{"formula": "ordered CdS0.5Se0.5", "sg": "I212121, no. 24", "case": "-1% biaxial strain parallel to (001)", "xc": "DFT (r2SCAN)", "maximum distance from S to its first-shell neighbors [Å]": 2.557, "out-of-plane strain normal to (001) [%]": 1.466}
{"formula": "Bi2TiScO6", "sg": "Amm2, no. 38", "xc": "AM05", "mean atomic volume [Å3/atom]": 13}